Calculated properties

Bi2Si3O9 in P6_3/m, n-type carriers by HSE06 + spin-orbit coupling => thermopower S with 1e+18 carriers/cm³ at 900 K -699 μV/K, thermopower S with 1e+19 carriers/cm³ at 900 K -501 μV/K, thermopower S with 1e+20 carriers/cm³ at 900 K -305 μV/K, thermopower S with 1e+21 carriers/cm³ at 900 K -122 μV/K
SrSbAsO6 in P312, at T = 600 K by r2SCAN meta-GGA => cutoff frequency for 50% of the phonon heat transport in 100 nm grains 86 1/cm, cutoff frequency for 90% of the phonon heat transport in 100 nm grains 298 1/cm
Lu3ScO6 in R-3, at T = 600 K by r2SCAN meta-GGA => 50% quantile of the κL-weighted phonon frequency distribution 55 1/cm, 90% quantile of the κL-weighted phonon frequency distribution 104 1/cm
Hf2ZrNi4Bi2Sb2 in I-42m by r2SCAN meta-GGA => specific heat cv at 298 K 0.193 J/g·K
wolframite-type ScTaO4 in P2/c, Sc 2p3/2 core level by HSE06 hybrid DFT => binding energy below the valence band edge 398.00 eV
gray arsenic in R-3m by HSE06 + spin-orbit coupling => Seebeck coefficient S (undoped, DOS scattering, 300 K) 5 μV/K, Seebeck coefficient S (undoped, DOS scattering, 600 K) 9 μV/K, Seebeck coefficient S (undoped, DOS scattering, 900 K) 13 μV/K
MnTiVSe4 in Cm by r2SCAN+U and PBEsol+U => frequency of the most intense IR-active phonon 159 1/cm, maximum IR mode intensity 525 km/mol, ΣI_IR 2967 km/mol, highest polar LO phonon frequency 315 1/cm
sellaite (magnesium difluoride) by r2SCAN meta-GGA => temperature derivative of thermal pressure in the a direction at room temperature 2.7 MPa/K, thermal pressure coefficient along the b axis at room temperature 2.7 MPa/K, thermal pressure coefficient along the c axis at room temperature 3.7 MPa/K